Computed values

ordered InSb₀.₇₅P₀.₂₅ (space group P-43m, no. 215), under uniaxial strain of -1.5% in the [110] direction
functional: MACE-MPA-0+D3(BJ) (machine-learned potential)
strain-induced change in total energy: 1.132 meV/atom
σ (uniaxial, tension positive): -0.750 GPa

CaSrNF (space group R3m, no. 160), +0.5% isotropic strain within the (0001) plane
functional: vdW-DF-cx
strain-induced change in total energy: 0.468 meV/atom
average of the two in-plane principal stresses (tension taken as positive): 0.804 GPa

In₂Ga₂AlAs₅ (space group Cm, no. 8), under uniaxial strain of +1.5% in the [001] direction
functional: GFN1-xTB (tight binding)
remark: doubtful: the reference from which the result counts may be unsound
strain-induced change in total energy: -4.828 meV/atom

Ni2SiO4 (space group Fd-3m), +1.2% biaxial strain in the (111) plane
functional: rigid-ion Morse (force field)
strain-induced change in total energy: 3.275 meV/atom
average of the two in-plane principal stresses (tension taken as positive): 4.523 GPa

Ge7Si (space group Pmm2), +3% biaxial strain in the (100) plane, other dimensions held
functional: Tersoff (force field)
strain-induced change in total energy: 22.82 meV/atom
average of the two in-plane principal stresses (tension taken as positive): 5.124 GPa

Ba₂SrTi₃O₉ (space group Pmm2, no. 25), under uniaxial strain of -3.6% in the [001] direction, other dimensions fixed
functional: DFT-PBE
strain-induced change in total energy: 6.648 meV/atom
σ (uniaxial, tension positive): -4.677 GPa

Hf₂ZrSSe₅ (space group P3m1, no. 156), -0.8% isotropic strain within the (0001) plane
functional: PBE+D3(BJ)
strain-induced change in total energy: 1.385 meV/atom
average of the two in-plane principal stresses (tension taken as positive): -1.176 GPa

Hf₂NbTiO₈ (space group P-42m, no. 111), (001) in-plane biaxial strain of +1.5%, no out-of-plane cell relaxation
functional: DFT-PBEsol
remark: doubtful: the cells may be in different spin or electronic states, so their differences needn't come from the stated change
strain-induced change in total energy: 6.633 meV/atom
average of the two in-plane principal stresses (tension taken as positive): 7.430 GPa

SnGeSi2O8 (space group P1), +2.4% biaxial strain in the (001) plane
functional: DFT-PBEsol
strain-induced change in total energy: 0.861 meV/atom
average of the two in-plane principal stresses (tension taken as positive): 0.661 GPa

Nb₂MoWS₈, sheet, both in-plane lattice constants changed by -0.5%
functional: DFT-PBE
strain-induced change in total energy: 0.748 meV/atom
mean in-plane 2D stress (positive = tensile): -0.774 N/m

gamma-Nb4N3 (space group I4/mmm), +2% biaxial strain in the (001) plane
functional: SevenNet-0 (machine-learned potential)
strain-induced change in total energy: 12.31 meV/atom
average of the two in-plane principal stresses (tension taken as positive): 7.977 GPa

RhSn (space group P213), +0.5% uniaxial strain along [110]
functional: PET-MAD-S 1.6 (machine-learned potential)
strain-induced change in total energy: 0.218 meV/atom
σ (uniaxial, tension positive): 0.792 GPa

rhombohedral LaAlO₃, under uniaxial strain of +2.4% in the [1-100] direction
functional: MACE-MPA-0 (machine-learned potential)
strain-induced change in total energy: 5.454 meV/atom
σ (uniaxial, tension positive): 6.550 GPa

antiperovskite Fe₃PdN, (001) in-plane biaxial strain of +2.4%, no out-of-plane cell relaxation
functional: DFT-PBE
remark: doubtful
strain-induced change in total energy: 16.90 meV/atom

GdYSi₄ (space group I-4m2, no. 119), shear strain of +1.12% between the [001] and [100] directions
functional: MACE-MPA-0 (machine-learned potential)
strain-induced change in total energy: 0.306 meV/atom
shearing stress (τ): 0.466 GPa

C54 RuAl₂, under uniaxial strain of -1% in the [100] direction
functional: DFT-PBEsol
strain-induced change in total energy: 1.481 meV/atom
σ (uniaxial, tension positive): -3.241 GPa

MgZnO2 (space group R-3m), +1.2% biaxial strain in the (0001) plane
functional: optB88-vdW
strain-induced change in total energy: 3.331 meV/atom
average of the two in-plane principal stresses (tension taken as positive): 4.241 GPa

InGa₂AlO₆ (space group R3, no. 146), (0001) in-plane biaxial strain of -1.5%, no out-of-plane cell relaxation
functional: MACE-MPA-0+D3(BJ) (machine-learned potential)
strain-induced change in total energy: 7.654 meV/atom
average of the two in-plane principal stresses (tension taken as positive): -8.350 GPa

InGa₂As₃ (space group I-4m2, no. 119), -1.6% isotropic strain within the (001) plane
functional: CHGNet 0.3.0 (machine-learned potential)
strain-induced change in total energy: 0.975 meV/atom
average of the two in-plane principal stresses (tension taken as positive): -0.353 GPa

MgInAlO₄ (space group R3m, no. 160), under uniaxial strain of +2% in the [1-100] direction, other dimensions fixed
functional: DFT-PBE
strain-induced change in total energy: 3.363 meV/atom
σ (uniaxial, tension positive): 4.603 GPa

VMnAs (space group P4/nmm), +2.25% biaxial strain in the (100) plane
functional: PET-OMat-S (machine-learned potential)
strain-induced change in total energy: 6.275 meV/atom
average of the two in-plane principal stresses (tension taken as positive): 3.140 GPa

anatase-type ZrO₂ (space group I4₁/amd, no. 141), under uniaxial strain of +1.5% in the [001] direction
functional: WC
strain-induced change in total energy: 1.259 meV/atom
σ (uniaxial, tension positive): 1.920 GPa

Hg2SSe (space group P3m1), -1% uniaxial strain along [0001]
functional: vdW-DF
strain-induced change in total energy: 0.472 meV/atom
σ (uniaxial, tension positive): -0.520 GPa

Li₂MgPb (space group P6₃/mmc, no. 194), +1.2% isotropic strain within the (10-10) plane
functional: DFT-r2SCAN
strain-induced change in total energy: 1.254 meV/atom
average of the two in-plane principal stresses (tension taken as positive): 0.716 GPa